Calculated properties

With r2SCAN+rVV10, we obtain for HfSSe [P63mc] (-0.75% axial strain in the [1-100] direction) an energy difference ΔE with respect to the unstrained lattice of 0.606 meV per atom and a stress along the uniaxial loading direction (positive for tension) of -1.000 GPa.

With MACE-MPA-0 (machine-learned potential), we obtain for ZrCoZn5 [P4/mmm] (biaxial ε_∥ = -0.8%, (001) plane) an energy difference ΔE with respect to the unstrained lattice of 0.665 meV per atom and an average in-plane normal stress (+ tensile, − compressive) of -0.831 GPa.

With mBEEF, we obtain for TiWMn [I4mm] (biaxial ε_∥ = +1%, (110) plane) (remark: doubtful: the reference from which the result counts may be unsound) an energy difference ΔE with respect to the unstrained lattice of 3.287 meV per atom and an average in-plane normal stress (+ tensile, − compressive) of 3.952 GPa.

With GFN1-xTB (tight binding), we obtain for ruthenium oxide [P42/mnm] (biaxial ε_∥ = -0.5%, (110) plane) an energy difference ΔE with respect to the unstrained lattice of 0.562 meV per atom and an average in-plane normal stress (+ tensile, − compressive) of -1.725 GPa.

With MACE-MPA-0 (machine-learned potential), we obtain for corundum-type indium sesquioxide (+0.75% shear deformation between [0001] and [1-100]) an energy difference ΔE with respect to the unstrained lattice of 0.140 meV per atom and a tangential stress of 0.451 GPa.

With PET-MAD-S 1.6 (machine-learned potential), we obtain for OsSn2 [I4/mcm] (+3% strain along [100], no Poisson relaxation) an energy difference ΔE with respect to the unstrained lattice of 12.03 meV per atom and a stress along the uniaxial loading direction (positive for tension) of 6.384 GPa.

Calculations on L12-ordered Fe3Pt (+4.5% axial strain in the [110] direction) with MACE-MPA-0 (machine-learned potential) yield an energy difference ΔE with respect to the unstrained lattice of 4.602 meV per atom and a stress along the uniaxial loading direction (positive for tension) of 1.919 GPa.

Calculations on MnGa4 [Im-3m] (+2% biaxial strain in the (110) plane, other dimensions held) with SevenNet-0 (machine-learned potential) (remark: not the ground state) yield an energy difference ΔE with respect to the unstrained lattice of 8.688 meV per atom and an average in-plane normal stress (+ tensile, − compressive) of 3.677 GPa.

With SevenNet-0 (machine-learned potential), we obtain for PtAlIn [P4/nmm] (+0.75% axial strain in the [100] direction) an energy difference ΔE with respect to the unstrained lattice of 0.250 meV per atom and a stress along the uniaxial loading direction (positive for tension) of 0.539 GPa.

Calculations on PbSnTeSe [Pmm2] (-1% axial strain in the [100] direction) with r2SCAN yield an energy difference ΔE with respect to the unstrained lattice of 0.456 meV per atom and a stress along the uniaxial loading direction (positive for tension) of -0.471 GPa.

With HSEsol+SOC, we obtain for Fr2ZnCdAs2 [P-6m2] ((0001) in-plane biaxial strain of +1.5%, no out-of-plane cell relaxation) an energy difference ΔE with respect to the unstrained lattice of 4.920 meV per atom and an average in-plane normal stress (+ tensile, − compressive) of 1.525 GPa.

Calculations on CdI2-type hafnium diselenide (+1.12% shear deformation between [11-20] and [1-100]) with rev-vdW-DF2 yield an energy difference ΔE with respect to the unstrained lattice of 0.459 meV per atom and a tangential stress of 0.533 GPa.

Calculations on CdHgS2 [R3m] (-0.75% biaxial strain in the (10-10) plane) with r2SCAN yield an energy difference ΔE with respect to the unstrained lattice of 0.669 meV per atom and an average in-plane normal stress (+ tensile, − compressive) of -0.554 GPa.

With r2SCAN+SOC, we obtain for ZrPtSi [Pnma] (+2% uniaxial strain along [001], other dimensions held) an energy difference ΔE with respect to the unstrained lattice of 7.102 meV per atom and a stress along the uniaxial loading direction (positive for tension) of 6.732 GPa.

With SG4, we obtain for BaSrAl4S8 [C222] (-1% biaxial strain in the (100) plane) an energy difference ΔE with respect to the unstrained lattice of 1.202 meV per atom and an average in-plane normal stress (+ tensile, − compressive) of -0.758 GPa.

With rev-vdW-DF2, we obtain for Cs2PoI6 [Fm-3m] (+4.5% biaxial strain in the (110) plane) an energy difference ΔE with respect to the unstrained lattice of 12.73 meV per atom and an average in-plane normal stress (+ tensile, − compressive) of 0.904 GPa.

With SOGGA, we obtain for Ga4NP2As [Cm] (+3% strain along [001], no Poisson relaxation) an energy difference ΔE with respect to the unstrained lattice of 8.493 meV per atom and a stress along the uniaxial loading direction (positive for tension) of 4.983 GPa.

Calculations on cubic perovskite rubidium calcium hydride (biaxial ε_∥ = +1.6%, (001) plane) with PBEsol yield an energy difference ΔE with respect to the unstrained lattice of 1.508 meV per atom and an average in-plane normal stress (+ tensile, − compressive) of 0.937 GPa.

With EAM (force field), we obtain for L12 PdCu3 [Pm-3m] (+1% axial strain in the [001] direction) an energy difference ΔE with respect to the unstrained lattice of 0.143 meV per atom and a stress along the uniaxial loading direction (positive for tension) of 0.373 GPa.

Calculations on NiCu3Ru5 [Imm2] (biaxial ε_∥ = +0.5%, (001) plane) with MACE-MPA-0 (machine-learned potential) yield an energy difference ΔE with respect to the unstrained lattice of 0.812 meV per atom and an average in-plane normal stress (+ tensile, − compressive) of 1.990 GPa.

With r2SCAN, we obtain for Cs2PdHgBr6 [I4/mmm] (-3% axial strain in the [100] direction) an energy difference ΔE with respect to the unstrained lattice of 1.897 meV per atom and a stress along the uniaxial loading direction (positive for tension) of -0.572 GPa.

Calculations on Ga3AlN4 [P3m1] (+0.8% axial strain in the [0001] direction) with PET-MAD-S 1.6 (machine-learned potential) yield an energy difference ΔE with respect to the unstrained lattice of 0.813 meV per atom and a stress along the uniaxial loading direction (positive for tension) of 2.832 GPa.

With PET-OMat-S (machine-learned potential), we obtain for wurtzite CdTe [P63mc] (+1.2% shear strain between [11-20] and [1-100]) an energy difference ΔE with respect to the unstrained lattice of 0.194 meV per atom and a tangential stress of 0.144 GPa.

Calculations on AgZnIn2 [R-3m] (+2.4% biaxial strain in the (0001) plane) with HSE06 yield an energy difference ΔE with respect to the unstrained lattice of 7.693 meV per atom and an average in-plane normal stress (+ tensile, − compressive) of 2.163 GPa.

Calculations on FeRhNi4 [Amm2] ((001) in-plane biaxial strain of +2%, no out-of-plane cell relaxation) with PET-OMat-S (machine-learned potential) yield an energy difference ΔE with respect to the unstrained lattice of 11.77 meV per atom and an average in-plane normal stress (+ tensile, − compressive) of 7.859 GPa.

Calculations on FeCo3Au3 [Cm] (+1.5% axial strain in the [100] direction) with EAM (force field) yield an energy difference ΔE with respect to the unstrained lattice of 0.367 meV per atom and a stress along the uniaxial loading direction (positive for tension) of 0.613 GPa.

Calculations on monoclinic barium bismuthate [C2/m] (+3% axial strain in the [001] direction) with PET-OMat-S (machine-learned potential) yield an energy difference ΔE with respect to the unstrained lattice of 6.490 meV per atom and a stress along the uniaxial loading direction (positive for tension) of 4.170 GPa.

Calculations on CsVN2 [Fd-3m] (+1% strain along [110], no Poisson relaxation) with PET-OMat-S+D3(BJ) (machine-learned potential) yield an energy difference ΔE with respect to the unstrained lattice of 0.966 meV per atom and a stress along the uniaxial loading direction (positive for tension) of 1.706 GPa.

With r2SCAN+D3(BJ), we obtain for dinitrogen monoxide [Pnma] (+2.25% shear deformation between [001] and [100]) an energy difference ΔE with respect to the unstrained lattice of -0.271 meV per atom and a tangential stress of 0.085 GPa.

Calculations on AgSe [I4/m] (+1.2% axial strain in the [001] direction) with PET-OMAD-S (machine-learned potential) yield an energy difference ΔE with respect to the unstrained lattice of 1.338 meV per atom and a stress along the uniaxial loading direction (positive for tension) of 1.520 GPa.

Calculations on chalcopyrite CuGaS2 [I-42d] (-1.2% biaxial strain in the (110) plane) with LDA yield an energy difference ΔE with respect to the unstrained lattice of 2.761 meV per atom and an average in-plane normal stress (+ tensile, − compressive) of -2.052 GPa.

With r2SCAN+D3(BJ)-ATM, we obtain for Li3PO4 [Pnma] (+1% biaxial strain in the (010) plane) an energy difference ΔE with respect to the unstrained lattice of 0.721 meV per atom and an average in-plane normal stress (+ tensile, − compressive) of 1.208 GPa.